DFT results

| crystal | system | functional | remark | result |
|---|---|---|---|---|
| Si(001)-(2×1) with H on the surrounding sites and one subsurface Sb atom right under the reaction site | reaction Cl* + H* → HCl(g) (recombinative desorption) at neighbouring atoms of two dimers in one row (Si-Cl and Si-H), periodic surface cell, 2.36 nm² | HSE06-D3(BJ)//r2SCAN+rVV10 | r2SCAN+rVV10 missed its lab check on barriers; its electronic state is in doubt | effective energy barrier including the desorption step (largest climb from any state to any later state) 1.94 eV |
| Si(100)-(2×1) with 0.5 ML OH and 0.5 ML H, one of each per dimer, every OH on the same side of the dimer row | reaction O-H* + SiH2(NEt2)2 → O-SiH2(NEt2)* + HNEt2 (first ligand exchange), periodic surface cell, 1.18 nm² | ωB97M-V//r2SCAN+rVV10 with a CCSD(T) cluster correction | r2SCAN+rVV10 missed its lab check on barriers | effective energy barrier including the desorption step (largest climb from any state to any later state) 0.52 eV |
| hydroxylated α-Al2O3(0001), with 15.3 bridging OH per nm² | reaction O-H* + Hf(NEtMe)4 → O-Hf(NEtMe)3* + HNEtMe (first ligand exchange), 1.37 nm² cell | rev-vdW-DF2//r2SCAN+rVV10 | r2SCAN+rVV10 missed its lab check on barriers; includes a rearrangement after desorption | effective energy barrier including the desorption step (largest climb from any state to any later state) 0.42 eV |
| inward N diffusion at stepped Ir(211) | N coverage 1.4 atoms/nm², from the most stable surface site to the most stable subsurface site up to 2.15 Å deep | RPBE on rescaled rev-vdW-DF2 geometries | - | ZPE-uncorrected overall barrier 2.47 eV |
| outward diffusion of O at the Si-terminated Mo3Si(110) surface | the most weakly bound atom of an adsorbed layer of 4.4 O atoms/nm² (3 per cell), with the others left on the surface, from its most stable site up to 2.15 Å deep to that on the surface | r2SCAN+rVV10 on rescaled rev-vdW-DF2 geometries | not checked against measurements; a host atom moved far off its site; the saddle leads to a state with a displaced host atom | ZPE-uncorrected overall barrier 0.11 eV |
| Re(0001) with 1.0 Cl per nm² on its terrace | etch step *Re + *Cl → ReCl(g) (the Re is an adatom, and takes Cl from the terrace), 1.05 nm² cell | RPBE//r2SCAN+rVV10 | not checked against measurements; the open-shell product is less sure | overall activation barrier including product desorption (maximum energy increase from any state to a subsequent one) 6.14 eV |
| H migration (outward) at Al<sub>3</sub>Ti(110) (Al termination) | 1.4 H atoms/nm², from the most stable subsurface site within 2.15 Å of the surface to the most stable surface site | BEEF-vdW on rescaled rev-vdW-DF2 geometries | not checked against measurements | ZPE-uncorrected overall barrier 0.24 eV |
| near-surface diffusion of atomic H into the Rh(111) slab | 6 H adatoms per cell (10.6 per nm²), the least tightly bound one going from its lowest-energy absorbed state up to 2.15 Å deep to the lowest-energy one 2.15–4.3 Å deep, the rest staying on the surface | RPBE on rescaled rev-vdW-DF2 geometries | not checked against measurements | ZPE-uncorrected overall barrier 0.50 eV |
| Cl-covered W(110) (0.9 Cl atoms per nm² on the terrace) | etch step *WO2 + *Cl → WO2Cl(g) (the W is an adatom, and takes Cl from the terrace), 1.13 nm^2 surface supercell | rev-vdW-DF2//r2SCAN+rVV10 | not checked against measurements; a higher saddle may lie on the way; the open-shell product is less sure | overall activation barrier including product desorption (maximum energy increase from any state to a subsequent one) 5.83 eV |
| α-quartz SiO2(0001) with 9.7 geminal silanols per nm² | etch step (*O)SiF3 + COF2(g) → *OCOF + SiF4(g) (COF2 breaking the last Si-O back bond; once the site has reacted with 1 HF), 1.44 nm² cell | HSE06-D3(BJ)//r2SCAN+rVV10 with a ωB97M-V cluster correction | r2SCAN+rVV10 missed its lab check on barriers; includes a rearrangement after desorption | overall E<sub>a</sub> (max. rise from any state to a later one, incl. desorption) 2.97 eV |
| fluorinated β-Ga<sub>2</sub>O<sub>3</sub> (010) surface with an F coverage of 11.6 nm⁻² | ligand transfer F* + Ga(CH3)3 → CH3* + GaF(CH3)2, which hands CH3 to a top Ga atom (originally bonded to 3 F and 2 O), 1.37 nm^2 surface supercell | ωB97M-V//r2SCAN+rVV10 | r2SCAN+rVV10 missed its lab check on barriers; no saddle was found; the barrier from the intact adsorbed state is unknown; the product has a lower form; the surface is metastable, as it has a lower form | overall activation barrier including product desorption (maximum energy increase from any state to a subsequent one) 2.90 eV |
| Cl-covered Mo(110) (5.4 Cl atoms per nm² on the terrace) | etch step *MoOCl2 + *Cl → MoOCl3(g) (the Mo is an adatom, and takes Cl from the terrace), 1.12 nm^2 surface supercell | rev-vdW-DF2//r2SCAN+rVV10 | not checked against measurements; the open-shell product is less sure; the saddle may be that of another motion | overall activation barrier including product desorption (maximum energy increase from any state to a subsequent one) 4.68 eV |
| inward diffusion of B at the ferromagnetic Co(0001) surface | B coverage 2.1 atoms/nm², from the most stable surface site to the most stable subsurface site up to 2.15 Å deep | BEEF-vdW on rescaled rev-vdW-DF2 geometries | not checked against measurements | ZPE-uncorrected overall barrier 1.35 eV |
| GaN(0001), with OH on three in four of the top Ga atoms and H2O on the rest | reaction O-H* + Hf(NMe2)4 → O-Hf(NMe2)3* + HNMe2 (first ligand exchange), periodic surface cell, 1.05 nm² | rev-vdW-DF2//r2SCAN+rVV10 | r2SCAN+rVV10 missed its lab check on barriers; a barrierless path may exist; a lower path may exist; includes a rearrangement after desorption; the polar slab has an unscreened field | effective energy barrier including the desorption step (largest climb from any state to any later state) 0.39 eV |
| inward diffusion of H at the Ru/Si-terminated CsCl-type RuSi(110) surface | H coverage 1.4 atoms/nm², from the most stable surface site to the most stable subsurface site up to 2.15 Å deep | r2SCAN+rVV10 on rescaled rev-vdW-DF2 geometries | not checked against measurements | ZPE-uncorrected overall barrier 1.22 eV |
| outward O diffusion step at the NiAl(110) surface terminated by Al and Ni | surface coverage of 10.0 O atoms per nm², 7 per supercell, most weakly adsorbed atom going from its most favorable site no deeper than 2.15 Å to its most favorable surface site, the rest left on the surface | BEEF-vdW on rescaled rev-vdW-DF2 geometries | not checked against measurements; the saddle leads to a state with another adatom moved | ZPE-uncorrected overall barrier 0.74 eV |